First-principles data

YInAl2N4 (R3m)
functional: HSE06
computed E<sub>g</sub> (direct): 3.050 eV